Computed values

Calculations on tricarbonyl(trimethylenemethane)ruthenium adsorbed on a full inhibitor layer of acetylacetone (enol) (bound by Hacac + OH* → C5H7O2* + H2O; 2.8 per nm²), less one molecule per cell, on wurtzite-type CoO(0001) surface with a bridging OH coverage of 5.7 nm⁻² (model of the native oxide of Co) (at a gas pressure of 10 Pa, in a 1.40 nm² simulation cell) with transition-state theory on optB88-vdW//r²SCAN+rVV10 (remark: not checked against measurements; this method nearly closes the oxide's gap; with estimated vibrations) yield a log10 of the equilibrium fractional coverage by the intact molecule at 250 °C, ignoring reactions of -6.9.